| Crystal | Symmetry | System | Method | Remark | Result |
|---|---|---|---|---|---|
| ZnMgO2 | No. 31 | - | revPBE+D3 | without LO-TO splitting | ω_max(Γ) 534 cm-1 |
| CuFeY | No. 74 | +2% biaxial strain in the (001) plane, other dimensions held | DFT-PBE | - | magnetization M 0.48 μB per atom |